Calculations on InCsBr<sub>2</sub> (C2/c) with PBEsol yield a volume of 41 Å^3/atom.

Calculations on AuRhMg<sub>2</sub> (P4/mmm) with HSE06 yield a calculated VBM–CBM gap of 0.0 eV.

With HSE06, we obtain for Br substituting for O (site 3 of 3) in MgSeO4 (Pnma) (1 in 32) (remark: doubtful: a label or description may not fit the structure that was computed) an average distance from the dopant atom to the nearest neighboring atom of 2.543 Å.

With r2SCAN+SOC, we obtain for PtCuSrGe<sub>2</sub> (I-4m2) a density of states within about 0.4 eV of the Fermi energy of 0.443 states/eV per atom.

Calculations on MnSr<sub>2</sub>TeO<sub>6</sub> (I4/m) with PBEsol (remark: not the ground state) yield a volume of 13 Å^3/atom.

Calculations on ZnBeTe<sub>2</sub> (Pmc2<sub>1</sub>) with HSE06 yield an E<sub>form</sub> of -0.5 eV per atom.

With OFR2, we obtain for neutral In on the Sr site in InZn<sub>3</sub>Pt<sub>4</sub>Sr<sub>2</sub> (P-4m2) (vs. pure elements, 30 atoms/cell) (remark: doubtful: it includes the strain energy of another functional's geometry) an E<sub>form</sub> of 2.3 eV.

Calculations on a (110) slab of Si<sub>4</sub>C<sub>3</sub>Ge (Pmc2<sub>1</sub>) (film 8.6 angstroms in thickness) with PBEsol yield a specific surface energy of 1.6 J/m².

With HSEsol, we obtain for a (001) slab of Ag<sub>4</sub>Si (P-42<sub>1</sub>c) (film 8.6 angstroms in thickness) (remark: doubtful: it includes the strain energy of another functional's geometry) a specific surface energy of 1.3 J/m².

Calculations on SnGeSi6 (Pmm2) with HISS yield a calculated largest energy gap near the Fermi level of 1.040 eV and a calculated E<sub>LUMO</sub> − E<sub>HOMO</sub> of 1.040 eV.

Calculations on a (100) slab of AlInZr<sub>2</sub> (I-4m2) (film 4.1 angstroms in thickness) with PBEsol yield an electron work function of 3.9 eV.

With LDA, we obtain for a (10-11) slab of Sn<sub>4</sub>AgAu<sub>2</sub> (R-3m) (film 7.8 angstroms in thickness) (remark: doubtful) an electron work function of 4.3 eV.

With r2SCAN-L, we obtain for Ge<sub>2</sub>Si<sub>3</sub> (Imma) a calculated largest energy gap near the Fermi level of 0.641 eV and a calculated E<sub>LUMO</sub> − E<sub>HOMO</sub> of 0.641 eV.

Calculations on BiSc<sub>4</sub>Te<sub>3</sub> (Pmmm) with r2SCAN yield a density of 6.163 g/cm3, an average nearest-neighbor distance of 2.959 Å, an a of 4.187 Å, a length of lattice vector b of 5.928 Å, a c-axis lattice parameter of 8.377 Å and a mean separation ⟨d⟩ between tellurium and its 6 closest neighbors of 2.962 Å.

With SevenNet-l3i5 (machine-learned potential), we obtain for neutral W on the Sn site (site 2 of 2) in Sn<sub>3</sub>Pd<sub>12</sub>W (P4/mmm) (vs. pure elements, 32 atoms/cell) an E<sub>form</sub> of 2.0 eV.

Calculations on Y2Sb (P4/nmm) with HSE06 yield a calculated VBM–CBM gap of 0.0 eV.

Calculations on a (010) slab of Al<sub>4</sub>TaTi (Cmcm) (film 6.1 angstroms in thickness) with r2SCAN yield an average nearest-neighbor distance of 2.727 Å, a slab thickness between the outermost nuclei of 4.293 Å and a shortest interatomic distance of 2.688 Å.

Calculations on a (0001) slab of Cu<sub>2</sub>NiMg<sub>4</sub> (R-3m) (film 7.0 angstroms in thickness) with r2SCAN yield a density of states within about 0.2 eV of the Fermi energy of 0.579 states/eV per atom.

With r2SCAN+D3(BJ)-ATM, we obtain for a neutral vacant Ti site in Pt<sub>5</sub>TiP (P4/mmm) (vs. pure elements, 28 atoms/cell) an E<sub>form</sub> of 2.5 eV.

With r2SCAN, we obtain for a Nb-on-Ta substitution in AlIrTcTa (F-43m) (25% Nb doping) a density of states within about 0.4 eV of the Fermi energy of 0.051 states/eV per atom.

With HSE06, we obtain for neutral Zr on the Ag site in AgIrZrSc (F-43m) (vs. pure elements, 32 atoms/cell) (remark: doubtful: it includes the strain energy of another functional's geometry) an E<sub>form</sub> of 0.8 eV.

Calculations on an In-on-Cr substitution in L12 Pt<sub>3</sub>Cr (1 out of 8) with PBEsol yield a density of states within about 0.4 eV of the Fermi energy of 1.062 states/eV per atom, a spin polarisation near the Fermi level of 57.73 % and a largest on-site spin moment of 2.774 Bohr magnetons.

With SOGGA, we obtain for In5GaAl2N2P6 (Cm) (remark: doubtful: it includes the strain energy of another functional's geometry) an E<sub>form</sub> of -0.1 eV per atom.

With rev-vdW-DF2, we obtain for a nanosheet of BaSbSe<sub>2</sub>F (P2<sub>1</sub>/c) (thickness 1 layer) an electron affinity (EA) of 4.3 eV.